Crystal  Symmetry  System  Theory  Remark  Computed band gap [eV]  lab value
Sr$_4$Zn$_2$SbAsBi$_2$  Cm, No. 8  -  optB88-vdW  doubtful: the gap is so narrow that the bands may be crossed or inverted  0.08  -
K$_2$GaO$_2$F  P$\bar{3}$m1, No. 164  -  PBE0  -  5.50  -
Ti$_2$SiC  P4/mmm, No. 123  uniaxial strain ∥ [100]: +0.5%  MS1  -  0.00  -
ScPt$_2$  I4/mmm, No. 139  -  HSE  -  0.00  ScPt2 (Laves, Fd-3m): band gap 0 eV (a metal, no gap)